technetium gallium aluminum silicide (Tc2GaAlSi2) (P4mm)
functional: DFT-r2SCAN
bulk modulus: 205 GPa

Zr8N7 (C2/m)
functional: DFT-r2SCAN
bulk modulus: 237 GPa